Calculated properties

r²SCAN+rVV10 predicts that an inhibitor layer of butylamine (bound by BuNH2 + OH* → C4H10N* + H2O) on amorphous Al2O3 surface with an OH density of 7.2 nm⁻² (1.11 nm² surface unit cell) (remark: this method missed its lab check on layers' densities and losses; one patch of a glass that a learned potential made; some protons have moved; the full layer is unfavourable at 200 °C and 100 Pa; the slab has a lower form) has a saturation coverage (until sites run out or further molecules gain over 0.5 eV less than the first) of 3.6 molecules per nm². scalar-relativistic LDA gives an isolated pair of neutral Ag and W atoms (lowest electronic state found, classical scattering by the repulsive part of the potential, by centre-of-mass energy) (remark: not checked against measurements) a momentum-transfer cross section (at 100 eV) of 5.07 Å², a momentum-transfer cross section (at 300 eV) of 3.36 Å², a momentum-transfer cross section (at 1000 eV) of 1.99 Å² and a momentum-transfer cross section (at 3000 eV) of 1.13 Å². rev-vdW-DF2 on r²SCAN+rVV10 geometries gives the reaction Hf-O + CH3OH → Hf-OCH3 + H-O of one molecule with one Hf-O bond in glassy HfO2 (one typical reaction site, bond length 2.17 Å, first shell of the attacked Hf: 7 O, of the leaving O: 4 Hf at 101°, 106° and 130° to the bond) (remark: barely checked against measurements; a learned potential made the glass; probably about 0.2 eV too low, to judge by coupled cluster on molecules; the search is unsure in glasses with a metal; the attacked bond doesn't fully break; a higher saddle may lie on the way) a transition-state energy (relative to the free gas and the empty glass) of 3.53 eV. r2SCAN meta-GGA predicts that near-interfacial V_O defect with one F atom added, a-SiO2 on a-InGaZnO4, model #2 (depth in a-InGaZnO4 = 0.5 Å, relative to interface 1) (remark: one site in one model; shallow levels aren't counted) has a stable charge across the gap of amorphous InGaZnO4 of 1 e. r²SCAN+rVV10 predicts that single Mo atom on freestanding pristine monolayer 1T-PtSe2 (adatom at its binding site) (remark: the spin state depends on the k-mesh) has a Hirshfeld moment of Mo of 4.09 μB and a net spin moment of 6 μB. HSE06 (relaxed in HSE06) gives O vacancy in amorphous In–Zn–O with a cation ratio In:Zn of 5:1 (model 5 (174 atoms/cell)) (remark: a learned potential made the glass; not checked against measurements; the RPA puts such levels lower in energy; corrected for the glass's own relaxation) a transition level below conduction band (+2/0, between each charge's most stable site) of -0.52 eV. r²SCAN+rVV10 predicts that parallel bilayer InSe sliding from the AbbA BccB to the AbbA CaaC configuration (under -2% biaxial strain, stacking listed bottom to top, anions in uppercase) (remark: not checked against measurements) has an energy of a shear domain wall (Frenkel-Kontorova model) of 0.632 eV/nm, an energy of a tensile domain wall (Frenkel-Kontorova model) of 1.089 eV/nm and a width of a tensile domain wall (Frenkel-Kontorova model) of 6.63 nm. a collision-limit estimate on r²SCAN-D4//PBE0-D3(BJ) predicts that the gas-phase reaction Ni(Me-amd)2 → Ni(Me-amd) + Me-amd (Me-amd: N,N'-dimethylacetamidinato) (remark: not checked against measurements) has a log10 of an upper bound on the high-pressure rate constant in s⁻¹ (200 °C) of -19.8, a log10 of an upper bound on the high-pressure rate constant in s⁻¹ (300 °C) of -12.6 and a log10 of an upper bound on the high-pressure rate constant in s⁻¹ (400 °C) of -7.5.